RPBE ΔSCF on r2SCAN+rVV10 geometries gives a C atom (bonded to H, 2 C and Ir, and to Ir of the surface) of intact adsorbed (1,5-cyclooctadiene)(ethylcyclopentadienyl)iridium on Ir(111), with a quarter layer of O in fcc hollows (2×2) (coverage 0.98 per nm²) (remark: not checked against measurements) a core-level C 1s binding-energy shift (relative to C bonded to H, 2 C and Ir in gaseous Ir(EtCp)(cod), 1.43, 1.43 and 2.24 Å from its heavy neighbours, after adding the adsorbate-free surface's work function) of 0.50 eV.
DFT-r2SCAN predicts that an O atom (bonded to 2 In, 1 Ga and 1 Zn at 1.92 to 2.31 Å) in amorphous InGaZnO_x (In/Ga/Zn molar ratio 3/1/1) (defect-free, melt-quenched sample 7) (remark: such values missed their lab check; a learned potential made the glass) has a ¹⁷O C_Q of 2.04 MHz and a quadrupolar asymmetry of 0.79.